DFT results

According to rev-vdW-DF2, ReNbS2Se2 (P-6m2) has an E_f of -0.70 eV atom⁻¹. At the DFT (PBE) level, Al2In4P3Sb3 (P3m1) (remark: doubtful: it includes the strain energy of another functional's geometry) shows an E_f of -0.17 eV atom⁻¹. At the SevenNet-l3i5 (machine-learned potential) level, Zr6CB5 (C2/m) shows an E_f of -0.47 eV atom⁻¹. Experiment gives ZnSiO3 (phase not stated) a formation enthalpy of -1260 kJ/mol (298 K). According to MACE-MPA-0+D3(BJ) (machine-learned potential), zinc metasilicate (R3m) has an E_f of -1.85 eV atom⁻¹. According to DFT (PBE), Ge2InGaS5 (P3m1) (remark: doubtful: it includes the strain energy of another functional's geometry) has an E_f of -0.36 eV atom⁻¹. According to MACE-MPA-0 (machine-learned potential), Sc2YAlO6 (R3) has an E_f of -3.47 eV atom⁻¹. According to DFT (r2SCAN), ScLa3O6 (P3m1) (remark: doubtful: it includes the strain energy of another functional's geometry) has an E_f of -3.67 eV atom⁻¹. At the PET-OMat-S (machine-learned potential) level, Cs2Ge2Cl3Br3 (Cm) shows an E_f of -1.39 eV atom⁻¹.